Calculated properties

La3Tl3SeS2Te3 in Cm, monoclinic | r2SCAN meta-GGA | average electronic part of the relative permittivity 7.408 | orientationally averaged refractive index in the long-wavelength limit 2.722
In2ZrH6 in P-3m1, trigonal | rVV10 (remark: doubtful: it relaxed to a cell whose proportions differ from the given one's by over 8%) | formation energy 0.2 eV atom⁻¹